Computed values

1. 4H-SiC, antisite Si on the C sublattice neighboring Si-site vanadium, 4H polytype, charge +2, spin 1/2, on the hexagonal site of C and the hexagonal site of Si, about Cs symmetry, nucleus: Si with 4 C at 1.82 to 1.95 Å and 1 V at 2.42 Å, 2.42 Å from the atom with the most spin, mean of 2 alike: hybrid DFT (HSE06) (remark: the isotropic part lacks core polarization) ²⁹Si principal hyperfine coupling constant (smallest in magnitude) 1.33 MHz, ²⁹Si principal hyperfine coupling constant (intermediate in magnitude) 3.98 MHz, ²⁹Si principal hyperfine coupling constant of largest magnitude 5.88 MHz